ScTe (space group P63/mmc) by MS2 -> DOS within ~0.2 eV of EF 0.529 states/eV per atom